DFT results

SevenNet-0+D3(BJ) (machine-learned potential) run on MgHg3Se4 (space group Pm) (remark: without LO-TO splitting) finished: highest optical phonon frequency at Γ = 271 1/cm
WC run on B2 MgLa (space group Pm-3m) finished: compression modulus = 37 GPa
PBEsol run on SnLaLiP2 (space group Pmmm) finished: D_calc = 5.304 g/cm³, nearest-neighbor distance averaged over all atoms = 2.660 Å, unit-cell parameter a = 4.032 Å, unit-cell edge length b = 4.062 Å, cell length c = 6.241 Å, mean distance d_avg of the 8 nearest atoms from the Sn site = 2.849 Å
revPBE run on Hf4W2BN (space group P-3m1) (remark: doubtful: it includes the strain energy of another functional's geometry) finished: E_f = -0.23 eV/atom
rSCAN run on Pt4S4SeTe3 (space group R3m) (remark: doubtful: it includes the strain energy of another functional's geometry) finished: E_f = -0.42 eV/atom
PBEsol run on BiSnNi2 (space group P-6m2) finished: electronic density of states near the Fermi level (within about 0.2 eV) = 0.543 states/eV per atom, ħω_p (directional average) = 6.001 eV, free-carrier plasma energy in the ab plane = 6.565 eV, c-axis unscreened plasma energy = 4.673 eV, ρ × λ (directional average) = 9.840 10⁻¹⁶ Ω m², in-plane ρλ product = 8.265 10⁻¹⁶ Ω m²
PBE run on NbW2Ta (space group Pmmm) finished: electronic density of states near the Fermi level (within about 0.2 eV) = 0.679 states/eV per atom, mean Fermi speed = 6.568 10⁵ m/s
HSE06 run on GaTe, 2D sheet finished: electron affinity χ = 3.18 eV
PBEsol run on Rb2O6IBr (space group R3m), +1.5% isotropic strain within the (10-10) plane finished: atomic volume = 18.4 Å3/atom
LDA run on InRbS2 (space group I-42d), at 1.5 GPa finished: CBM effective mass = 0.29 m_0
LDA run on Ta2LiNaO6 (space group R3) finished: CBM effective mass = 0.86 m_0
PBE run on Cd3HgZn2Se6 (space group Cm), on the lattice of Cd3HgZn2S6 finished: hole effective mass (harmonic mean over directions) = 0.179 m_0